First-principles data

Q: What does r²SCAN+rVV10 give for InAgGeSe4 (I-4)?
A: The band center ε_4s − E_VBM of occupied Ge states is -9.38 eV, the Ge 4p orbital occupancy per atom is 2.3, the Se 4p orbital occupancy per atom is 4.5 and the band center ε_4p − E_VBM of occupied Se states is -2.35 eV.

Task: estimate the r2SCAN result for LiGaCr4Se8 (F-43m).
Answer: band center ε_4p − E_VBM of occupied Se states -2.69 eV

Q: What does r²SCAN+rVV10 give for BaPb2GeCl8 (P2/m)?
A: The band center ε_4s − E_VBM of occupied Ge states is -5.55 eV, the Ge 4p orbital occupancy per atom is 1.4, the Cl 3p orbital occupancy per atom is 5.5 and the band center ε_3p − E_VBM of occupied Cl states is -1.66 eV.

Task: estimate the r²SCAN+rVV10 result for Cs2Cu2HfTe4 (C222).
Answer: band center ε_5s − E_VBM of occupied Te states -10.83 eV, Te 5p orbital occupancy per atom 4.7 and band center ε_5p − E_VBM of occupied Te states -2.28 eV

Task: estimate the r²SCAN+rVV10 result for Rb2SbBr5 (I4mm).
Answer: band center ε_4p − E_VBM of occupied Br states -1.70 eV

Q: What does r²SCAN+rVV10 give for ScAgCsCl6 (C2)?
A: The band center ε_3p − E_VBM of occupied Cl states is -2.08 eV.

Task: estimate the r²SCAN+rVV10 result for AcLi2KI6 (R3).
Answer: band center ε_5p − E_VBM of occupied I states -1.07 eV

Task: estimate the r²SCAN+rVV10 result for LaK2SbTe4 (P2/m).
Answer: band center ε_5s − E_VBM of occupied Sb states -8.20 eV, Sb 5p orbital occupancy per atom 2.6, Te 5s orbital occupancy per atom 1.8, band center ε_5s − E_VBM of occupied Te states -9.98 eV, Te 5p orbital occupancy per atom 4.7 and band center ε_5p − E_VBM of occupied Te states -1.39 eV

Task: estimate the r²SCAN+rVV10 result for TiAcRbSe4 (P2_1/m).
Answer: band center ε_3d − E_VBM of occupied Ti states -1.74 eV, Se 4p orbital occupancy per atom 4.6 and band center ε_4p − E_VBM of occupied Se states -1.62 eV

Q: What does r²SCAN+rVV10 give for In2BaP2 (P2/m)?
A: The band center ε_3p − E_VBM of occupied P states is -2.59 eV.

Task: estimate the r²SCAN+rVV10 result for BiRb3Se3 (P2_13).
Answer: band center ε_4p − E_VBM of occupied Se states -0.83 eV

Task: estimate the r2SCAN result for Nb6LaK2Cl18 (R-3).
Answer: band center ε_4d − E_VBM of occupied Nb states -3.58 eV, Cl 3p orbital occupancy per atom 5.4 and band center ε_3p − E_VBM of occupied Cl states -5.20 eV

Task: estimate the r²SCAN+rVV10 result for TlCs3Te4 (Immm).
Answer: band center ε_5s − E_VBM of occupied Te states -10.37 eV, Te 5p orbital occupancy per atom 4.6 and band center ε_5p − E_VBM of occupied Te states -1.63 eV

Task: estimate the r²SCAN+rVV10 result for RbCeS2 (R-3m).
Answer: band center ε_3p − E_VBM of occupied S states -3.02 eV

Q: What does r²SCAN+rVV10 give for NbKH2Cl8 (P-1)?
A: The band center ε_3p − E_VBM of occupied Cl states is -1.42 eV.

Task: estimate the r²SCAN+rVV10 result for Rb3NpSb2Te6 (C2/m).
Answer: band center ε_5s − E_VBM of occupied Sb states -8.48 eV, Sb 5p orbital occupancy per atom 2.6, Te 5s orbital occupancy per atom 1.8, band center ε_5s − E_VBM of occupied Te states -10.52 eV, Te 5p orbital occupancy per atom 4.7 and band center ε_5p − E_VBM of occupied Te states -1.91 eV

Task: estimate the r²SCAN+rVV10 result for AuCs2PS4 (Pbcm).
Answer: band center ε_3p − E_VBM of occupied S states -2.18 eV

Task: estimate the r²SCAN+rVV10 result for InCs3As2 (Ibam).
Answer: band center ε_4s − E_VBM of occupied As states -9.38 eV, As 4p orbital occupancy per atom 4.3 and band center ε_4p − E_VBM of occupied As states -1.07 eV

Q: What does r²SCAN+rVV10 give for GaK3Se3 (P2_1/c)?
A: The band center ε_4p − E_VBM of occupied Se states is -1.12 eV.

Task: estimate the r²SCAN+rVV10 result for YbAgRb2Cl6 (Fm-3m).
Answer: band center ε_4f − E_VBM of occupied Yb states -1.66 eV, Cl 3p orbital occupancy per atom 5.6 and band center ε_3p − E_VBM of occupied Cl states -2.39 eV

Q: What does r²SCAN+rVV10 give for UAuRbTe3 (Cmcm)?
A: The band center ε_5f − E_VBM of occupied U states is -0.60 eV, the Te 5s orbital occupancy per atom is 1.7, the band center ε_5s − E_VBM of occupied Te states is -10.84 eV, the Te 5p orbital occupancy per atom is 4.5 and the band center ε_5p − E_VBM of occupied Te states is -2.28 eV.

Q: What does r²SCAN+rVV10 give for Bi2SeS2 (Immm)?
A: The band center ε_3p − E_VBM of occupied S states is -2.50 eV.

Q: What does r²SCAN+rVV10 give for HfAg2Ba2Se5 (C2/m)?
A: The band center ε_4p − E_VBM of occupied Se states is -2.60 eV.

Task: estimate the r²SCAN+U result for CsNpVBr6 (P312).
Answer: band center ε_3d − E_VBM of occupied V states -0.78 eV, Br 4p orbital occupancy per atom 5.5 and band center ε_4p − E_VBM of occupied Br states -2.66 eV

Q: What does r²SCAN+rVV10 give for TlRbSe (P3m1)?
A: The band center ε_4p − E_VBM of occupied Se states is -1.35 eV.

Q: What does r²SCAN+rVV10 give for Ba3GaS4Br (Pnma)?
A: The band center ε_3p − E_VBM of occupied S states is -1.33 eV, the Br 4p orbital occupancy per atom is 5.8 and the band center ε_4p − E_VBM of occupied Br states is -2.81 eV.

Task: estimate the r2SCAN result for CsDy2Cu3S5 (Cmcm).
Answer: band center ε_3p − E_VBM of occupied S states -3.35 eV

Task: estimate the r²SCAN+rVV10 result for Bi6SrBa3Se13 (P2_1/m).
Answer: band center ε_4p − E_VBM of occupied Se states -2.04 eV

Q: What does r²SCAN+rVV10 give for PaNiHgSe3 (P-1)?
A: The band center ε_5f − E_VBM of occupied Pa states is -1.69 eV, the Se 4p orbital occupancy per atom is 4.3 and the band center ε_4p − E_VBM of occupied Se states is -3.13 eV.

Q: What does r²SCAN+rVV10 give for AcH2I3 (C2/m)?
A: The band center ε_5p − E_VBM of occupied I states is -1.14 eV.

Task: estimate the r²SCAN+rVV10 result for GdHCl2 (P6_3/mmc).
Answer: band center ε_3p − E_VBM of occupied Cl states -2.24 eV

Task: estimate the r²SCAN+U+rVV10 result for RbTl2TiI6 (P1).
Answer: band center ε_3d − E_VBM of occupied Ti states -1.71 eV, I 5p orbital occupancy per atom 5.4 and band center ε_5p − E_VBM of occupied I states -1.69 eV